Simulation summary

Compound & Space group & Case & Theory & Remark & Result \\
\hline
Nb$_2$Pd$_9$Bi & No. 123 & tantalum substituting for niobium, 1/4 substitution & r2SCAN+SOC & - & N(E) within ~0.4 eV of E$_F$ 0.624 states/eV per atom \\
CoPdGe$_2$Si$_2$ & No. 160 & tin substituting for silicon (4-fold site), 1/8 substitution & optB86b-vdW & - & N(E) within ~0.4 eV of E$_F$ 0.342 states/eV per atom \\
Mg$_2$Ir$_5$B$_2$Ge & No. 127 & tin substituting for germanium, 1/4 substitution & r2SCAN & - & N(E) within ~0.4 eV of E$_F$ 0.150 states/eV per atom \\
W$_2$Ir$_9$Pt & No. 123 & - & GAM & - & N(E) within ~0.4 eV of E$_F$ 0.708 states/eV per atom \\
Pd3CuSe6 & R3 & Cl substituting for Se (site 1 of 2), 1 in 24 & optB88-vdW & - & N(E) within ~0.4 eV of E$_F$ 0.468 states/eV per atom \\
Y$_8$As$_3$PS$_4$ & No. 166 & neutral arsenic-on-sulfur antisite defect (site 1 of 2), 32-atom supercell & PBEsol & - & N(E) within ~0.4 eV of E$_F$ 0.295 states/eV per atom \\
TaNb$_2$WMo$_4$ & No. 10 & - & HSE06 & - & N(E) within ~0.4 eV of E$_F$ 0.474 states/eV per atom; E$_{mix}$ (ref. TaNb$_3$Mo$_4$ and TaW$_3$Mo$_4$, both P2/m) -7.169 meV/atom \\
La$_5$Ge$_2$Te & No. 69 & neutral germanium vacancy (site 1 of 2), 32-atom supercell & HSE06 & - & N(E) within ~0.4 eV of E$_F$ 0.948 states/eV per atom \\
Ti3Ga & Pm-3n & - & HSE06 & - & N(E) within ~0.4 eV of E$_F$ 0.946 states/eV per atom \\
PdSe$_2$ & No. 205 & sodium substituting for palladium, 1/8 substitution & HSEsol & - & N(E) within ~0.4 eV of E$_F$ 0.409 states/eV per atom \\
Y2AgGa9 & P4/mmm & neutral Ag-on-Y antisite, 24-atom cell & PBEsol & - & N(E) within ~0.4 eV of E$_F$ 0.367 states/eV per atom \\
La$_8$Ga$_2$Si & No. 2 & - & r2SCAN+SOC & - & N(E) within ~0.4 eV of E$_F$ 0.991 states/eV per atom \\
MgLaSn & No. 194 & neutral magnesium-on-tin antisite defect, 36-atom supercell & r2SCAN & - & N(E) within ~0.4 eV of E$_F$ 0.525 states/eV per atom \\
Sc$_{12}$In$_3$Sn & No. 123 & magnesium substituting for indium (site 1 of 2), 1/6 substitution & PBEsol & - & N(E) within ~0.4 eV of E$_F$ 1.464 states/eV per atom \\
V$_6$MoRu & No. 123 & tantalum substituting for vanadium (site 1 of 3), 1/24 substitution & BEEF-vdW & - & N(E) within ~0.4 eV of E$_F$ 1.056 states/eV per atom \\
Ti$_4$GaC$_3$ MAX phase & - & - & LAK & - & N(E) within ~0.4 eV of E$_F$ 0.234 states/eV per atom \\
Ti$_2$NbRuAl$_4$ & No. 47 & neutral hydrogen interstitial defect, 32-atom supercell & r2SCAN-L & - & N(E) within ~0.4 eV of E$_F$ 0.623 states/eV per atom \\
Hf$_4$Zr$_2$AlAs$_2$ & No. 38 & - & r2SCAN & - & N(E) within ~0.4 eV of E$_F$ 0.351 states/eV per atom; G$_{VRH}$ 70.19 GPa; Hill-averaged Young's modulus 178.6 GPa; E$_{mix}$ (ref. Zr$_6$AlAs$_2$ and Hf$_6$AlAs$_2$, both P-62m) 33.74 meV/atom; Poisson's ratio (Voigt–Reuss–Hill average) 0.272; polycrystalline P-wave velocity 4.735 km/s \\
La$_2$IrRh$_3$Ga$_4$ & No. 115 & neutral nitrogen interstitial defect, 30-atom supercell & r2SCAN & - & N(E) within ~0.4 eV of E$_F$ 0.414 states/eV per atom \\
MoRu5 & P-6m2 & - & BEEF-vdW & - & N(E) within ~0.4 eV of E$_F$ 0.991 states/eV per atom \\
Au3Sn2Sb2 & C2/m & Ag substituting for Au (7-fold site), 1 in 12 & MS1 & - & N(E) within ~0.4 eV of E$_F$ 0.412 states/eV per atom \\
GaFe$_3$N$_4$ & No. 215 & - & PBEsol & - & N(E) within ~0.4 eV of E$_F$ 0.659 states/eV per atom; G$_{VRH}$ 71.16 GPa; Hill-averaged Young's modulus 195.4 GPa; highest Γ-point phonon frequency of the simulation cell 658.7 1/cm; E$_{mix}$ (ref. GaN and FeN, both F-43m) 208.7 meV/atom; Poisson's ratio (Voigt–Reuss–Hill average) 0.373 \\
ordered Hf$_{0.2}$Ti$_{0.8}$Te$_2$ & No. 164 & - & r2SCAN+D3(BJ) & - & N(E) within ~0.4 eV of E$_F$ 0.445 states/eV per atom \\
ScNi$_5$Ga$_7$ & No. 44 & - & BEEF-vdW & doubtful: the average over energy may be far from the value at the Fermi level itself, and can even change the other way & N(E) within ~0.4 eV of E$_F$ 0.513 states/eV per atom \\